Simulation summary

Ga2SnO4 [Ama2] (no spin) was studied in r²SCAN, where its density equals 5.18 g/cm³ and its cohesive energy equals 4.68 eV/atom.